| formula | space group | functional | remark | net spin moment [μB per atom] |
|---|---|---|---|---|
| UTaO₅ | Pma2, no. 28 | r2SCAN | - | 0.00 |
| Na5InS4 | P21/m | r2SCAN | - | 0.00 |
| Ti₃W₂C₅ | R-3m, no. 166 | r2SCAN | - | 0.00 |
| Fr₂NiPdF₆ | P4/mmm, no. 123 | r2SCAN+U | - | 0.00 |
| Rb2PdAs2 | Cmcm | PBE | - | 0.00 |
| BaPdTe | P6₃/mmc, no. 194 | PBE | - | 0.00 |
| Li3Ag2F12 | Cmm2 | r2SCAN | - | 0.00 |
| FeF4 | R-3 | PBE | - | 0.00 |
| Mg₂Nb₂C | P-3m1, no. 164 | r2SCAN | - | 0.00 |
| Ba₃TiTe₅ | P6₃/mcm, no. 193 | PBE | - | 0.00 |
| Cs₂K₄Fe₂O₅ | C2/m, no. 12 | PBE | - | 0.00 |
| Ba₂TcO₄ | C2/m, no. 12 | HSE06 | - | 0.00 |
| KPF6 | Cmc21 | r2SCAN | - | 0.00 |
| CaMn₂Sn₂ | I4/mmm, no. 139 | r2SCAN | - | 0.00 |
| NaRuO3 | Pnma | r2SCAN | - | 0.00 |
| Rb₂TlLuBr₆ | Fm-3m, no. 225 | r2SCAN+rVV10 | - | 0.00 |
| ZrW2 | Fd-3m | r2SCAN | - | 0.00 |
| LaRe₄As₁₂ | Im-3, no. 204 | r2SCAN | - | 0.27 |
| CsBiFe2O5 | P2/c | r2SCAN+U | - | 0.00 |
| Sr₃Ti₂Nb₄O₁₁ | P4/mmm, no. 123 | r2SCAN | - | 0.07 |
| Co₃FeO₄(OH)₄ | Cm, no. 8 | r2SCAN | - | 0.31 |
| LiCuUO₄ | Imma, no. 74 | r2SCAN | - | 0.00 |
| NaCdMoF6 | P321 | r2SCAN+U | the magnetic order is undecided | 0.11 |
| Th₂N₂S | P-3m1, no. 164 | r2SCAN | - | 0.00 |
| SrCd₂As₂ | P-3m1, no. 164 | r2SCAN | - | 0.00 |
| Li₂Mg₂BN₃ | P-4m2, no. 115 | r2SCAN | - | 0.00 |
| BaCuTe₂ | P2₁/c, no. 14 | r2SCAN | - | 0.00 |
| Ag₃AuO₂ | C2/m, no. 12 | r2SCAN+rVV10 | - | 0.00 |
| RbBrF₆ | Fm-3m, no. 225 | PBE0 | - | 0.00 |
| Gd₂HgO₄ | P-3m1, no. 164 | r2SCAN | - | 0.00 |
| wurtzite-stannite Cu₂HgGeS₄ | - | r2SCAN | - | 0.00 |
| wurtzite AlN | P63mc | HSE06 | - | 0.00 |